F$_3$O$_3$Rb$_3$W (R3) by GGA-PBEsol → G$_{VRH}$ 12.77 GPa, E$_{Hill}$ 33.88 GPa, elastic tensor component C$_{11}$ 55.30 GPa, elastic tensor component C$_{12}$ 30.21 GPa, elastic tensor component C$_{13}$ 24.80 GPa
HgPtTi (P4/nmm), shear strain of +2.4% between the [100] and [001] directions by LDA (VWN) → average DOS within approximately ±0.2 eV of the Fermi level 0.926 states/eV per atom
CdHgTe$_3$Zn (P3m1) by PET-MAD-S 1.6 (machine-learned potential) → elastic tensor component C$_{44}$ 14.01 GPa, Poisson's ratio (Hill) 0.331, polycrystalline P-wave velocity 3.113 km s⁻¹, polycrystalline shear wave velocity 1.563 km s⁻¹, θ$_D$ from the mean sound velocity 162.7 K
Ta4Ni5Ir3 (C2/m) by r²SCAN → volume per atom 13.8 Å^3/atom
Ge$_2$InO$_7$Y (C2), under biaxial strain of -2% in the (001) plane by GGA-PBEsol → lowest zone-center optical phonon frequency (negative if imaginary) 41.59 cm^-1, direction-averaged optical dielectric constant 3.757, n$_∞$ (orientational average) 1.938
Cs$_2$NaNbSe$_4$ (I$\bar{4}$2m) by optB88-vdW → formation enthalpy -1.15 eV/atom
AsB$_2$Ga$_2$P$_3$ (Pm), lattice parameters set to Al$_2$B$_2$AsP$_3$ values by r²SCAN → lowest zone-center optical phonon frequency (negative if imaginary) 86.88 cm^-1
ordered Cd$_{0.8}$Hg$_{0.2}$Te (R3m), shear strain of +3% between the [11$\bar{2}$0] and [0001] directions by PET-MAD-S 1.6 (machine-learned potential) (remark: without LO-TO splitting) → maximum zone-center phonon frequency (no LO-TO splitting) 158 cm^-1
BrClCuLi$_4$N (Imm2) by HISS → volume per atom 16.3 Å^3/atom
Mo$_4$NbTi (Cmmm) by SevenNet-l3i5 (machine-learned potential) → K$_0$ 211 GPa
ordered Sn$_{0.25}$Si$_{0.75}$ (R3m), under biaxial strain of -0.8% in the (0001) plane by MN15-L → calculated E$_g$ 0.36 eV
AsB$_5$N$_3$P (Imm2), at p = 6 GPa by r²SCAN → longest B bond length in the first coordination shell 1.923 angstrom, relative volume variation -2.258 %
Ag$_5$Ti (P4/mmm), lattice parameters set to HfAg$_5$ values by MACE-MPA-0 (machine-learned potential) → lowest zone-center optical phonon frequency (negative if imaginary) 53.17 cm^-1
ordered PdIn$_{0.5}$Al$_{0.5}$ (P6$_3$/mmc) by MACE-MPA-0 (machine-learned potential) → θ$_D$ from the mean sound velocity 268.7 K
NiOZr$_3$ (Cmcm), under biaxial strain of +1% in the (001) plane by r²SCAN → lowest zone-center optical phonon frequency (negative if imaginary) 86.87 cm^-1
AgTaO$_3$ (silver tantalate) (R$\bar{3}$c) by DD-RSH-CAM → calculated E$_g$ 4.43 eV